DFT results

Formula	Space group	System	Functional	Remark	m_e* [m_0]
InGaSeTe	C2	-	DFT (LDA)	-	0.54
monoclinic WMoSSe3	Cm	-	r²SCAN+rVV10	doubtful	0.55
monoclinic Sc5InY2N8	Pm	-	optB88-vdW	-	0.26
monoclinic Na4MgCdCl8	P2/m	-	PW91	-	0.49
rhombohedral Sn4S6TeSe	R3m	-	DFT-PBE	-	0.41
monoclinic MnP2SnS6	C2	2D slab, layer count 1	r²SCAN+rVV10	-	1.27
orthorhombic ordered W0.5Mo0.5S2	Pmmn	-	rev-vdW-DF2	doubtful	0.68
SnGe5N8	Pm	-	DFT-PBE	-	0.22
monoclinic ordered As2S1.5Se1.5	Cm	2D slab, 2-layer	PBE+D4	-	0.15
tetragonal HfGeSi4N8	I-4	-	DFT (LDA)	-	0.51
cubic RbSn4P3O12	F-43c	-	DFT (r2SCAN)	-	1.19
monoclinic Ga2AlPAs2	Cm	-	PBEsol+D3(BJ)	-	0.09
rhombohedral MgScGaO4	R3m	-	DFT (LDA)	-	0.42
rhombohedral SnGeSeTe	R3m	-	DFT-PBEsol	doubtful: the gap is so narrow that the bands may be inverted	0.12
Ge2Sb4SeTe7	Cm	-	GLLB-SC	doubtful	0.21
rhombohedral NaLiTaNbO6	R3	-	DFT-PBE	-	1.19